BaCu2Al (R-3m) by DFT-LDA → electronic DOS in a window of about ±0.2 eV centered on the Fermi energy 0.516 states/eV per atom, ⟨v_F⟩ 5.719 10⁵ m/s
Mg4IrPtIn2 (P-6m2), (11-20) surface plane, d_slab = 4.6 Å by hybrid DFT (HSE06) (remark: doubtful) → electronic DOS in a window of about ±0.2 eV centered on the Fermi energy 0.366 states/eV per atom
YVO3 (Pnma), (001) surface, 7.8 Å film by HSE12s → largest atomic spin magnetic moment 1.666 μB
ZrNbMn2 (P4/mmm), (110) surface plane, d_slab = 4.3 Å by MACE-MPA-0 (machine-learned potential) → surface energy γ 1.76 J m-2
AgSn5 (Cmmm) by DFT-LDA → electronic DOS in a window of about ±0.2 eV centered on the Fermi energy 0.484 states/eV per atom
LiLa2TaO6 (R-3), (11-20) surface plane, d_slab = 5.7 Å by hybrid DFT (HSE06) → calculated smallest valence-to-conduction band gap at the same k-point 5.197 eV
Mo2V2S3Te5 (P3m1), neutral Vac_{S} defect (site 2 of 3), 36-site supercell by hybrid DFT (HSE06) → electronic DOS in a window of about ±0.4 eV centered on the Fermi energy 0.088 states/eV per atom, spin polarisation of the electronic states near the Fermi level 36.48 %, total spin magnetic moment of the cell 8.006 μB, largest atomic spin magnetic moment 1.863 μB
InAl2P2As (I-4m2) by DFT (PBEsol) → calculated energy band gap 1.42 eV